compound	space group	case	theory	result
monoclinic TiWSn₆	No. 12	-	DFT (r2SCAN)	density of states within about 0.2 eV of the Fermi level 0.686 states/eV per atom; spin polarisation near the Fermi level 21.01 %; largest spin moment on one atom 1.090 μB
double perovskite Ca2FeOsO6	P21/c	-	DFT (r2SCAN)	largest spin moment on one atom 4.020 μB
tetragonal Pb₃Zr₂O₇	No. 139	-	DFT-PBEsol	calculated band gap 2.03 eV
As₄P₃Br₃	-	sheet, -1.2% uniaxial strain along a shortest lattice vector	PET-OMat-S (machine-learned potential)	energy relative to the unstrained cell 0.894 meV/atom; uniaxial stress, positive in tension -0.534 N/m